Si0.5Ge0.5(100)-p(2×2) (clean, asymmetric-dimer model), surface Si atom (bonded to Si and 2 Ge, and to F of the adsorbate; 0.4 Å below the adsorbate-free surface's top heavy atom; one of 2 alike) beside reacted XeF2 (split into Xe (with no bond to the surface) and 2 × F (on Si)), 0.82 nm⁻² coverage by r²SCAN+rVV10 (remark: one random arrangement of the alloy; other products may be lower) → internuclear distance of the silicon-silicon bond 2.36 angstrom, distance from Si to its nearest bonded Ge neighbour 2.42 angstrom, max. Si-Ge bond distance 2.51 angstrom, surface–adsorbate Si–F bond length 1.62 angstrom